DFT results

stannane (SnH4) (I41/a)
functional: rev-vdW-DF2
computed band gap: 5.10 eV

sodium metathioborate (NaBS2) (R-3c)
functional: HSE
computed band gap: 3.50 eV